DFT results

CdMg5S2Se3Te in Pmm2
functional: PBEsol+D3(BJ)
volume: 20 Å³/atom

VNbO5 in P4/nmm
functional: r2SCAN
remark: doubtful
mean electron mass: 1.55 m_e